DFT results

We ran r2SCAN meta-GGA on the substitutional-interstitial V-N pair (V on the Cu site) in Cu (copper) (space group #225) (4.08 Å pair in a 108-site cell, 1 host atom common to both first shells, N–Cu coordination number 6) and found that its relaxation volume change ΔV$_{rel}$ on pairing is -0.1 Å³, its greatest distance moved by a host atom is 0.15 angstrom, its QTAIM atomic charge q(V) is 1.03 e, its closest V-Cu contact is 2.52 angstrom, its offset Δr(V) from the lattice site is 0.04 angstrom and its QTAIM atomic charge q(N) is -1.21 e.